[r2SCAN] TaB (I41/amd), slab: large (remark: +1.16 eV on another face): E_ads(H) − E_ads(N) (r2SCAN) = 1.57 eV
[r2SCAN] Ta5N6 (P63/mcm) (remark: +0.65 eV on another face): E_ads(H) − E_ads(N) (r2SCAN) = 0.22 eV